compound & symmetry & case & theory & remark & result \\
\hline
cobalt digermanide (CoGe2) & C2/m & (001) in-plane biaxial strain of +2% & DFT-r2SCAN & - & volume 14.6 Å³/atom \\
MgCu2Cl4 & Aem2 & - & DFT-PBEsol & - & E_f -0.99 eV atom⁻¹ \\
PtPdSb4 & Fd-3m & - & OFR2 & doubtful: it includes the strain energy of another functional's geometry & ΔE vs. P4/mmm order 0.866 meV per atom \\
NbLiSe3 & R-3 & - & vdW-DF-C09 & - & E_f -0.87 eV atom⁻¹ \\